Computed values

At the r2SCAN+rVV10 level, a surface Pd atom (bonded to 9 Pd, and to Hf of the adsorbate; level with the adsorbate-free surface's top heavy atom; one of 3 alike) beside intact adsorbed HfCl4 on pristine Pd(111) (coverage 0.95 × 10¹⁴ cm⁻²) shows a shortest Pd–Pd bond length of 2.74 Å, a d_max(Pd–Pd) of 2.77 Å and a substrate–adsorbate bond distance d(Pd–Hf) of 2.78 Å.